DFT results

Q: What does r²SCAN give for monoclinic Y5Pa2O12 (C2/m, monoclinic)?
A: The effective density of states at the valence band edge at 300 K is 6.5e+20 cm⁻³, the energy offset ΔE to the next same-spin valence band is 2.68 eV and the energy distance to the opposite-spin VBM is 2.74 eV.

Q: What does r2SCAN+U+rVV10 give for trigonal CsPmMnBr6 (P312, trigonal)?
A: The effective density of states at the valence band edge at 300 K is 3.7e+20 cm⁻³, the energy offset ΔE to the next same-spin valence band is 0.00 eV and the energy distance to the opposite-spin VBM is 0.62 eV.